DFT results

orthorhombic Mg2CdBeS4 (No. 31) was studied in r²SCAN+rVV10, where its crystal density equals 3.00 g/cm^3, its ΔE vs. competing phases equals 48 meV/atom and its cohesive energy equals 3.95 eV/atom.
TlPaO3 (Pm-3m) was studied in r²SCAN+rVV10, where its crystal density equals 9.66 g/cm^3 and its cohesive energy equals 6.53 eV/atom.
monoclinic Pb18Ti5WO36 (No. 8) was studied in r²SCAN+rVV10, where its crystal density equals 8.36 g/cm^3, its ΔE vs. competing phases equals 128 meV/atom and its cohesive energy equals 4.92 eV/atom.
Within r²SCAN+rVV10, cubic K8PdI6 (No. 225) is found to have a crystal density of 2.82 g/cm^3, a ΔE vs. competing phases of 75 meV/atom and a cohesive energy of 2.65 eV/atom.
Within DFT (r2SCAN), Li6Ca3MgP2N8 (Pm) is found to have a crystal density of 2.83 g/cm^3, a ΔE vs. competing phases of 37 meV/atom and a cohesive energy of 4.12 eV/atom.
triclinic Pa2SnO6 (No. 2) was studied in r²SCAN+rVV10, where its crystal density equals 8.71 g/cm^3, its ΔE vs. competing phases equals 51 meV/atom and its cohesive energy equals 7.11 eV/atom.
Experiment gives Cr2O3 (R-3c) a density of 5.21 g/cm³ (eskolaite, 298 K) and a cohesive energy of 5.54 eV per atom (heats of formation). Within DFT (r2SCAN), Cr2O3 (R-3c) is found to have a crystal density of 5.24 g/cm^3 and a cohesive energy of 5.53 eV/atom.
Within r²SCAN+D4, monoclinic Li3Ag14IBr18 (No. 8) is found to have a crystal density of 5.02 g/cm^3 and a ΔE vs. competing phases of 77 meV/atom.
Within DFT (r2SCAN), trigonal Li3Hf9N11 (No. 164) is found to have a crystal density of 11.19 g/cm^3, a ΔE vs. competing phases of 130 meV/atom, a cohesive energy of 6.63 eV/atom and a density of states at the Fermi energy of 0.17 per eV per atom.
monoclinic MoGa31Sn8Sb16Te7I (No. 8) was studied in r²SCAN+rVV10, where its crystal density equals 5.49 g/cm^3, its ΔE vs. competing phases equals 93 meV/atom, its cohesive energy equals 3.12 eV/atom and its density of states at the Fermi energy equals 0.01 per eV per atom.
tetragonal Zn15Sn2Ge15As32 (No. 81) was studied in hybrid DFT (HSE06), where its crystal density equals 5.17 g/cm^3 and its ΔE vs. competing phases equals 31 meV/atom.
Within DFT (r2SCAN), hexagonal Re3Pt4 (No. 176) is found to have a crystal density of 21.34 g/cm^3, a cohesive energy of 6.60 eV/atom and a density of states at the Fermi energy of 0.72 per eV per atom.
Within DFT (r2SCAN), monoclinic CuScW2O8 (No. 15) is found to have a crystal density of 7.35 g/cm^3, a ΔE vs. competing phases of 1 meV/atom and a cohesive energy of 6.31 eV/atom.
Within r²SCAN+U+rVV10, CuSeO4 (P-1) is found to have a crystal density of 4.24 g/cm^3 and a ΔE vs. competing phases of 34 meV/atom.
cubic Rb8WP4 (No. 227) was studied in r²SCAN+rVV10, where its crystal density equals 3.39 g/cm^3, its ΔE vs. competing phases equals 47 meV/atom, its cohesive energy equals 2.64 eV/atom and its density of states at the Fermi energy equals 0.26 per eV per atom.
Within r²SCAN+U, NaMn2FeO6 (Pnma) is found to have a crystal density of 4.67 g/cm^3 and a ΔE vs. competing phases of 1 meV/atom.
tetragonal ScTiTaOs4Al (No. 123) was studied in DFT-PBEsol, where its crystal density equals 14.82 g/cm^3, its ΔE vs. competing phases equals 31 meV/atom and its density of states at the Fermi energy equals 0.45 per eV per atom.
Within DFT (r2SCAN), tetragonal SrSc34O3N32 (No. 87) is found to have a crystal density of 4.36 g/cm^3, a cohesive energy of 6.55 eV/atom and a density of states at the Fermi energy of 0.083 per eV per atom.
AlSF (P42/mmc) was studied in DFT (r2SCAN), where its crystal density equals 3.07 g/cm^3, its ΔE vs. competing phases equals 27 meV/atom and its cohesive energy equals 4.86 eV/atom.
Within SCAN, monoclinic ordered TlMg6Cd2In0.5Al0.5Se9 (No. 6) is found to have a crystal density of 4.39 g/cm^3.
hexagonal VW3C4 (No. 194) was studied in DFT-PBEsol, where its crystal density equals 13.47 g/cm^3, its ΔE vs. competing phases equals 96 meV/atom and its density of states at the Fermi energy equals 0.38 per eV per atom.
Within r²SCAN+rVV10, cubic LiTiIrSn (No. 216) is found to have a crystal density of 9.92 g/cm^3 and a cohesive energy of 5.16 eV/atom.
Within DFT (r2SCAN), trigonal Sc2HfN3 (No. 164) is found to have a crystal density of 7.51 g/cm^3, a ΔE vs. competing phases of 34 meV/atom, a cohesive energy of 6.93 eV/atom and a density of states at the Fermi energy of 0.16 per eV per atom.
trigonal Y4O5Se (No. 164) was studied in DFT (r2SCAN), where its crystal density equals 5.57 g/cm^3, its ΔE vs. competing phases equals 42 meV/atom and its cohesive energy equals 6.92 eV/atom.